| Compound | Space group | System | Theory | Remark | Result |
|---|---|---|---|---|---|
| Ga2Ir | Cmcm | neutral iridium vacancy defect, 4c site (0, 0.15, 0.25), under Ir-rich conditions | r²SCAN | - | unrelaxed formation energy E_f 2.82 eV; variation of the total magnetic moment 0.0 μB |
| Y2C electride | R-3m | dilute O solute on C's site | r²SCAN+rVV10 | - | ΔH_sol at saturation 0.34 eV; solute misfit volume -8.7 Å³ per solute atom |
| Cs8O6Pa | R-3 | - | r²SCAN+rVV10 | - | single-layer strain on separation from the parent crystal 0.3 %; d_interlayer (bulk) 11.73 angstrom; closest atomic contact between neighboring layers 6.24 angstrom |
| monoclinic hafnium dioxide | - | calcium-calcium pair (Ca_Hf–Ca_Hf) | r²SCAN | the host may rearrange around Ca_Hf–Ca_Hf(-1); the host may rearrange around Ca_Hf(0) | complex binding energy for (Ca_Hf–Ca_Hf)⁻¹ from Ca_Hf⁻¹ + Ca_Hf⁰ (positive means attraction) 1.05 eV |
| zinc telluride | F-43m | nitrogen-vacancy pair (N_Te–Vac_Te) | r²SCAN | N_Te–v_Te can rearrange into a lower defect | metastable donor level (+1/0) above Ev 1.48 eV |
| CoCuO8P2 | P21/m | (10-1) surface plane, 3 O termination above Co | r²SCAN | - | scalar surface stress ½ Tr f (positive if tensile) 0.3 N/m |
| α-aluminium oxide | - | lanthanum-vacancy pair (La_Al–Vac_Al) | HSE06 | La_Al–v_Al(0) can rearrange into a lower defect; the host may rearrange around La_Al–v_Al(0); La_Al–v_Al can rearrange into a lower defect; v_Al can rearrange into a lower defect | complex binding energy for (La_Al–Vac_Al)⁰ from La_Al⁰ + Vac_Al⁰ (positive means attraction) 2.54 eV |
| CsCdAsSe3 | P21/c | Ge on As's site | r²SCAN+rVV10 with HSE06 band edges | - | N_unpaired (q = +1) 0.00; N_unpaired (q = 0) 1; N_unpaired (q = -1) 0.00 |
| GaK6Na3Sb4 | P63/mmc | hydrogen at an interstitial site, defect formation energy minimized over growth conditions | r²SCAN+rVV10 with HSE06 band edges | - | E_f(q = +1, EF = E_VBM) 0.61 eV; E_f(q = 0, EF = E_VBM) 1.76 eV; E_f(q = -1, EF = E_VBM) 2.16 eV |
| In6IrO12 | R-3 | neutral indium vacancy defect, In-rich chemical potentials | r²SCAN | - | unrelaxed formation energy E_f 9.80 eV; variation of the total magnetic moment 1 μB |
| Si | - | Sn migration by the vacancy mechanism, diamond-cubic, on Si's site, paired with a vacancy of Si, charge 0 | CCSD(T) embedded in RPA+ | In r2SCAN, at the lowest form, the triplet lies only +0.04 eV from the closed shell before it relaxes, and it has a path only in the smaller cell; The program warned of gap_may_close; The program warned of embedding_orbital_count_uncertain and gap_may_close; this method missed its lab check | activation energy for 3D migration 1.51 eV |
| germanium(IV) sulfide | I-42d | fluorine substituting for sulfur | r²SCAN with HSE06 band edges | - | 300 K emission peak width (FWHM) for capture of a CBM electron by the +1 charge state 0.59 eV |
| CdCu2S2Se2Si | C2 | (201) surface plane, S termination above Si, from the bulk band edges | r²SCAN | - | EA 4.28 eV |
| pyrite cobalt disulfide | - | (100) surface plane, S termination above Co | r²SCAN | - | perpendicular relaxation of the outermost sulfur atoms away from the slab's central plane 0.07 angstrom |
| monoclinic gallia | - | indium-lithium pair (In_Ga–Li_i) | HSE06 | shallow levels aren't counted | most favorable charge state for all EF from VBM to CBM 1 e |
| α-quartz silicon dioxide | - | carbon-oxygen pair (C_Si–O_i) | HSE06 | the host may rearrange around C_Si–O_i(+2) | complex binding energy for Fermi level at the valence band maximum (positive means attraction) 1.54 eV |